Calculated properties

orthorhombic LiZnCl3 (#36) / r2SCAN+rVV10 / in-plane electron mass: 0.45 m₀ / m*_DOS (electrons): 0.48 m₀ / effective density of states for electrons at T = 300 K: 8.5e+18 cm⁻³ / energy distance from the lowest conduction band to the next: 0.74 eV / hole effective mass: 1.9 m₀ / intralayer hole effective mass: 3.9 m₀
monoclinic Sr6Co4O13 (#12) / r2SCAN+U / slope of E_g versus pressure: 7.8 meV/GPa / computed dE_g/d ln V: -0.93 eV / logarithmic volume derivative of the magnetic moment: 0.26 / inverse volume compressibility: 120 GPa